Calculated properties

PBEsol run on Lu₂SnSe (space group R3̄m) (remark: without LO-TO splitting) finished: highest-frequency Γ mode without LO–TO splitting = 174 cm-1
PET-OMat-S (machine-learned potential) run on SrYCuS₂Se (space group Cmcm) (remark: without LO-TO splitting) finished: highest-frequency Γ mode without LO–TO splitting = 274 cm-1
LDA run on Sc₄ZrFe₅ (space group P4/mmm) (remark: without LO-TO splitting) finished: highest-frequency Γ mode without LO–TO splitting = 284 cm-1
PBEsol run on CsRb₂ReO₄ (space group I4̄2m) (remark: without LO-TO splitting) finished: highest-frequency Γ mode without LO–TO splitting = 847 cm-1
PET-OMat-S (machine-learned potential) run on Ga₂Al₄As₅P (space group P3m1) (remark: without LO-TO splitting) finished: highest-frequency Γ mode without LO–TO splitting = 390 cm-1
PBEsol run on MoAu5 (space group Cmmm) (remark: not the ground state; without LO-TO splitting) finished: highest-frequency Γ mode without LO–TO splitting = 169 cm-1
PBEsol run on KRuAlH₆ (space group P312) (remark: without LO-TO splitting) finished: highest-frequency Γ mode without LO–TO splitting = 1928 cm-1
SevenNet-l3i5 (machine-learned potential) run on MgTiBr6 (space group R-3) (remark: without LO-TO splitting) finished: highest-frequency Γ mode without LO–TO splitting = 251 cm-1
SevenNet-0 (machine-learned potential) run on GeSeTe, ultrathin sheet, +0.5% biaxial strain in its plane (remark: without LO-TO splitting) finished: highest-frequency Γ mode without LO–TO splitting = 214 cm-1
SevenNet-0 (machine-learned potential) run on TaRuPd₄ (space group F4̄3m) (remark: without LO-TO splitting) finished: highest-frequency Γ mode without LO–TO splitting = 377 cm-1
PBEsol run on LaZnPS (space group R3̄m) (remark: without LO-TO splitting) finished: highest-frequency Γ mode without LO–TO splitting = 293 cm-1
PBEsol run on CuAg₄Zn₄ (space group I4/mmm) (remark: without LO-TO splitting) finished: highest-frequency Γ mode without LO–TO splitting = 186 cm-1
PET-OMat-S (machine-learned potential) run on SrInAlS4 (space group P4/nbm) (remark: without LO-TO splitting) finished: highest-frequency Γ mode without LO–TO splitting = 445 cm-1
MACE-MPA-0 (machine-learned potential) run on NiW8 (space group I4/mmm) (remark: without LO-TO splitting) finished: highest-frequency Γ mode without LO–TO splitting = 174 cm-1
PET-OMat-S+D3(BJ) (machine-learned potential) run on KGeBiI6 (space group P312) (remark: without LO-TO splitting) finished: highest-frequency Γ mode without LO–TO splitting = 146 cm-1
PET-OMat-S (machine-learned potential) run on Ti₂Au₂AlIn (space group P4̄m2) (remark: without LO-TO splitting) finished: highest-frequency Γ mode without LO–TO splitting = 281 cm-1
MACE-MPA-0 (machine-learned potential) run on Ag₄Zn₅Al (space group P4/mmm) (remark: without LO-TO splitting) finished: highest-frequency Γ mode without LO–TO splitting = 207 cm-1
PET-OMat-S (machine-learned potential) run on Mg₃GeS₂Se₂ (space group Cmmm) (remark: without LO-TO splitting) finished: highest-frequency Γ mode without LO–TO splitting = 296 cm-1
Stillinger-Weber (force field) run on Si (space group C2/m), +2.4% biaxial strain in the (010) plane (remark: without LO-TO splitting) finished: highest-frequency Γ mode without LO–TO splitting = 578 cm-1 [measured: unstrained Si (diamond, Fd-3m): highest zone-centre phonon 521 cm⁻¹ (Raman scattering)]
PBEsol run on ordered Si₀.₅Sn₀.₅ (space group P3̄m1) (remark: without LO-TO splitting) finished: highest-frequency Γ mode without LO–TO splitting = 452 cm-1
MACE-MPA-0 (machine-learned potential) run on HfRh₄Zn₂Si (space group P4/mmm) (remark: without LO-TO splitting) finished: highest-frequency Γ mode without LO–TO splitting = 281 cm-1
PET-OMat-S (machine-learned potential) run on Ca₂SnS₂Se₂ (space group I4/mmm) (remark: without LO-TO splitting) finished: highest-frequency Γ mode without LO–TO splitting = 344 cm-1
PET-OMat-S (machine-learned potential) run on WRu₆Al₅ (space group Cmmm) (remark: without LO-TO splitting) finished: highest-frequency Γ mode without LO–TO splitting = 346 cm-1
PET-MAD-S 1.6 (machine-learned potential) run on Ta₆CAs₅ (space group Amm2) (remark: without LO-TO splitting) finished: highest-frequency Γ mode without LO–TO splitting = 558 cm-1